DFT results

Within hybrid DFT (HSE06), Ga₅Al₂SbAs₆ in No. 160 (+1% uniaxial strain along [11-20]) is found to have a calculated band gap of 0.49 eV. C49 TiSi₂ in No. 63 (+4.5% uniaxial strain along [001], other dimensions held) was studied in DFT (LDA), where its calculated band gap equals 0.00 eV. Experimentally, unstrained TiSi2 (C49, Cmcm) has a band gap of 0 eV (metallic, no gap). BaGa₂B₂O₇ in No. 155 was studied in DD-RSH-CAM, where its calculated band gap equals 8.44 eV. Within DFT (r2SCAN), CaGa2 in P63/mmc is found to have a calculated band gap of 0.00 eV. SrScAgS₃ in No. 63 (on the lattice of SrScAgSe3) was studied in DFT (r2SCAN), where its calculated band gap equals 1.79 eV. Within hybrid DFT (HSE06), PbMgSe₂ in No. 160 is found to have a calculated band gap of 2.03 eV. In₄Al₂P₃As₃ in No. 156 (at 4 GPa) was studied in hybrid DFT (HSE06), where its calculated band gap equals 1.69 eV. Pb₃SnS₄ in No. 166 (at 4 GPa) was studied in PBEsol0+SOC (remark: doubtful: the k-mesh, or the interpolation on it, may be too coarse), where its calculated band gap equals 0.66 eV.